Computed values

ordered Mg0.125Hg0.375Zn0.5S (No. 6), +1.5% uniaxial deformation along [100] by PBEsol → lattice constant a 6.942 Å, lattice constant b 3.907 Å, lattice constant c 12.95 Å, density 5.407 g/cm³, mean distance to the nearest neighbour 2.381 Å, shortest distance from Zn to its first shell of neighbours 2.308 Å
ZrPbBr6, two-dimensional crystal, strained -3% along both in-plane axes by rSCAN → electron affinity 4.26 eV
BiCuO2 (No. 99), at a pressure of 4 GPa by PBEsol → lattice constant a 3.993 Å, lattice constant c 3.321 Å, density 9.551 g/cm³, mean distance to the nearest neighbour 2.094 Å, shortest distance from O to its first shell of neighbours 2.021 Å, longest distance from O to its first shell of neighbours 2.021 Å
wurtzite GaP by PBE (remark: doubtful) → mean electronic relative permittivity 10.33; vs experiment: GaP (zincblende, F-43m): electronic permittivity 9.09 (300 K)